{"formula": "HfTiO4/GaN gate stack", "xc": "r2SCAN with hybrid band edges", "remark": "a learned potential made the glass; this method failed a lab check: barrier for electrons", "electron barrier [eV]": 1.15}
{"formula": "R-3m Ti5Al2C3(0001) on Pm-3m SrTiO3(100)", "xc": "r2SCAN+rVV10 with HSE06 band edges", "remark": "this method failed a lab check: a barrier's change between two metals on one substrate", "electron barrier [eV]": 0.08, "hole barrier [eV]": 3.25}
{"formula": "Si(110) covered by RhGa", "xc": "r2SCAN with HSE06 band edges", "remark": "this method failed its lab check", "electron barrier [eV]": 0.66, "hole barrier [eV]": 0.46}
{"formula": "c-BN(001) covered by Hf5Si3", "xc": "DFT (r2SCAN)", "interface energy [J/m²]": 2.94}
{"formula": "PdBi2/PtSe2 monolayer", "xc": "r2SCAN+rVV10", "unrelaxed work of separation [J/m²]": 0.413, "spacing [Å]": 3.181, "work function of the contact [eV]": 3.826, "change of vacuum level on adding the sheet [eV]": 0.852}
{"formula": "Lu2SiO5(11-1) (C2/c) on InSb(111)A (F-43m)", "xc": "r2SCAN+rVV10 with HSE06 band edges", "valence offset (film less substrate) [eV]": -4.07, "conduction offset (film less substrate) [eV]": 2.36}
{"formula": "amorphous Hf0.7Nb0.3O1.84N0.2 on GaN", "xc": "r2SCAN with hybrid band edges", "remark": "a learned potential made the glass; this method failed a lab check: barrier for electrons", "electron barrier [eV]": 0.959}
{"formula": "interface of β-Al0.25In0.5Ga1.25O3 with β-Ga2O3 (substrate: β-In0.25Ga1.75O3(−201))", "xc": "a dielectric-dependent hybrid + spin-orbit coupling", "electron barrier from the first layer into the second [eV]": -0.084, "calculated first layer's gap [eV]": 4.630, "calculated second layer's gap [eV]": 4.803}